a-Al2O3 with a surface OH coverage of 7.2 per nm², reaction OH* + tBuCOOH → O2CtBu* + H2O (tBuCOOH = pivalic acid), A = 1.11 nm² per cell by rev-vdW-DF2//r²SCAN+rVV10 (remark: r2SCAN+rVV10 missed its lab check on barriers; one patch of a glass that a learned potential made; the slab has a lower form) → apparent barrier (transition state vs. separated reactants) -1.03 eV
clean (110) surface of tungsten, reaction Hf(NEtMe)4 → C12H31HfN4* + H* (by C-H scission; Hf(NEtMe)4 = tetrakis(ethylmethylamido)hafnium) at a full inhibitor layer of butanal (bound by butanal → C4H7O* + ½ H2; 4.0 per nm²), A = 1.48 nm² per cell by r²SCAN+rVV10 (remark: not checked against measurements; an unconfirmed saddle) → apparent barrier (transition state vs. separated reactants) 1.29 eV, Ea from the adsorbed state 2.04 eV, ΔETS = ETS(with inhibitor) − ETS(without inhibitor), best site on each surface 4.70 eV
amorphous Si3N4 with 4.3 NH2 and 4.3 NH per nm², reaction N-H* + Ru(EtCp)(dmpd) → N-Ru(EtCp)* + Hdmpd (Ru(EtCp)(dmpd) = (2,4-dimethylpentadienyl)(ethylcyclopentadienyl)ruthenium) at a full inhibitor layer of acetic acid (bound by AcOH + NH2* → C2H3O2* + NH3; 4.3 per nm²), less one molecule per cell,, 1.16 nm² cell by optB88-vdW//r²SCAN+rVV10 (remark: not checked against measurements; from a constrained structure, not a true saddle; its edge-sharing tetrahedra may be unusually reactive; one patch of a glass that a learned potential made; the slab has a lower form) → apparent barrier (transition state vs. separated reactants) 1.86 eV, Ea from the adsorbed state 3.12 eV, ΔETS = ETS(with inhibitor) − ETS(without inhibitor), best site on each surface 1.80 eV
bare Ru(0001), reaction [C2H5O]* + Hf(MeCp)2Me(OMe) → Me* + [C2H5O]Hf(MeCp)2(OMe) (Hf(MeCp)2Me(OMe) = methoxo(methyl)bis(methylcyclopentadienyl)hafnium) at a full inhibitor layer of ethanol (bound by EtOH → C2H5O* + ½ H2; 5.7 per nm²), less one molecule per cell,, 1.57 nm² cell by optB88-vdW//r²SCAN+rVV10 (remark: not checked against measurements; an unconfirmed saddle) → apparent barrier (transition state vs. separated reactants) 0.71 eV, Ea from the adsorbed state 1.56 eV
amorphous HfO2 with 6.7 OH per nm², reaction [CH3S]* + HfCp(NMe2)3 → NMe2* + [CH3S]Hf(C5H5)(NMe2)2 (HfCp(NMe2)3 = (cyclopentadienyl)tris(dimethylamido)hafnium) at a full inhibitor layer of methanethiol (bound by MeSH + OH* → CH3S* + H2O; 3.3 per nm²), less one molecule per cell,, 1.19 nm² cell by rev-vdW-DF2//r²SCAN+rVV10 (remark: not checked against measurements; one patch of a glass that a learned potential made) → apparent barrier (transition state vs. separated reactants) 0.06 eV, Ea from the adsorbed state 1.10 eV, E(adsorbed products) − E(separated reactants) -0.68 eV, ΔE, separated reactants → separated products 0.20 eV
bare Mo(110), reaction MoCl5 → MoCl4* + Cl* at a full inhibitor layer of isopropanol (bound by iPrOH → C3H7O* + ½ H2; 3.9 per nm²), 1.54 nm² cell by rev-vdW-DF2//r²SCAN+rVV10 (remark: not checked against measurements; other bonds change too; the inhibitors move aside, over an unknown barrier) → apparent barrier (transition state vs. separated reactants) -4.44 eV, E(adsorbed products) − E(separated reactants) -4.58 eV
a-SiO2 with a surface OH coverage of 4.1 per nm², reaction O-H* + HfCl4 → O-HfCl3* + HCl at a full inhibitor layer of butylphosphonic acid (bound by BuPO3H2 + OH* → PC4H10O3* + H2O; 3.4 per nm²), less one molecule per cell,, A = 1.45 nm² per cell by optB88-vdW//r²SCAN+rVV10 (remark: not checked against measurements; one patch of a glass that a learned potential made; the slab has a lower form) → apparent barrier (transition state vs. separated reactants) -1.16 eV, Ea from the adsorbed state 1.32 eV, ΔETS = ETS(with inhibitor) − ETS(without inhibitor), best site on each surface -0.47 eV, E(adsorbed products) − E(separated reactants) -1.20 eV, ΔE, separated reactants → separated products -1.07 eV
bare TiN(100), reaction [C4H9S]* + Mo(PhEt)2 → [C4H9S]Mo(PhEt)* + PhEt (Mo(PhEt)2 = bis(ethylbenzene)molybdenum) at a full inhibitor layer of butanethiol (bound by BuSH → C4H9S* + ½ H2; 5.6 per nm²), 1.78 nm² cell by rev-vdW-DF2//r²SCAN+rVV10 (remark: not checked against measurements; a structure isn't fully relaxed; from a constrained structure, not a true saddle; its electronic state is in doubt; the reference layer relaxed to a lower form) → apparent barrier (transition state vs. separated reactants) 5.97 eV
OSG (SiCOH) with two methyl groups per three Si atoms (modeled as Si27C18O45H54), reaction Si-O + HCl → Si-Cl + H-O of one molecule with one Si-O bond, for one 1.65 Å Si–O bond selected for low transition-state energy, attacked Si coordinated by 3 O and 1 C, leaving O by 2 Si, Si–O–Si angle 127° by rev-vdW-DF2 on r²SCAN+rVV10 geometries (remark: barely checked against measurements; the glass is a bond-switching model; probably about 0.2 eV too low, to judge by coupled cluster on molecules) → TS energy (relative to the isolated molecule and bare glass) 0.74 eV, E_act with respect to the molecule's most favorable state next to the bond 0.89 eV
bare Cu(111), reaction AlMe2(OiPr) → AlMe(OiPr)* + Me* (AlMe2(OiPr) = isopropoxodimethylaluminium) at a full inhibitor layer of acetylacetone (enol) (bound by Hacac → C5H7O2* + ½ H2; 2.7 per nm²), less one molecule per cell,, 1.48 nm² cell by rev-vdW-DF2//r²SCAN+rVV10 (remark: not checked against measurements; a lower path may exist; from a constrained structure, not a true saddle; the inhibitors move aside, over an unknown barrier) → apparent barrier (transition state vs. separated reactants) -0.62 eV, Ea from the adsorbed state 0.90 eV, ΔETS = ETS(with inhibitor) − ETS(without inhibitor), best site on each surface 0.12 eV
amorphous hydrogenated silicon carbonitride (a-SiCN:H) containing 39 at.% hydrogen (Si36N22C28H54 model), reaction Si-H + HF → Si-F + H2 of one molecule with one Si-H bond, typical-bond average, N = 3 by rev-vdW-DF2 on r²SCAN+rVV10 geometries (remark: barely checked against measurements; the glass is a bond-switching model; probably about 0.2 eV too low, to judge by coupled cluster on molecules) → TS energy (relative to the isolated molecule and bare glass) 1.09 eV, E_act with respect to the molecule's most favorable state next to the bond 1.45 eV
hydroxylated monoclinic ZrO2(-111) with 4.5 bridging OH nm⁻², reaction O-H* + Hf(NMe2)4 → O-Hf(NMe2)3* + HNMe2 (Hf(NMe2)4 = tetrakis(dimethylamido)hafnium) at a full inhibitor layer of bis(dimethylamino)dimethylsilane (bound by SiMe2(NMe2)2 + H* → SiC4H12N* + C2H7N; 2.3 per nm²), less one molecule per cell,, A = 1.33 nm² per cell by HSE06-D3(BJ)//r²SCAN+rVV10 (remark: not checked against measurements) → apparent barrier (transition state vs. separated reactants) -1.63 eV, Ea from the adsorbed state 0.47 eV, ΔETS = ETS(with inhibitor) − ETS(without inhibitor), best site on each surface 1.07 eV, E(adsorbed products) − E(separated reactants) -2.22 eV, ΔE, separated reactants → separated products -2.80 eV
clean TiSi2(001) with the C54 structure, reaction Ru(chd)(CO)3 → Ru(CO)3* + chd* (with further changes of bonds; Ru(chd)(CO)3 = tricarbonyl(1,3-cyclohexadiene)ruthenium), A = 1.57 nm² per cell by rev-vdW-DF2//r²SCAN+rVV10 (remark: r2SCAN+rVV10 missed its lab check on barriers; a lower path may exist; other bonds change too; the slab has a lower form) → apparent barrier (transition state vs. separated reactants) -2.27 eV
amorphous SiOₓ with x = 1.75 (modelled as Si40O70), reaction Si-Si + HF → Si-F + H-Si of one molecule with one Si-Si bond, lowest found in a search over such bonds by r²SCAN+rVV10 (remark: barely checked against measurements; the glass is a bond-switching model; probably about 0.2 eV too low, to judge by coupled cluster on molecules; a higher saddle may lie on the way) → TS energy (relative to the isolated molecule and bare glass) 0.98 eV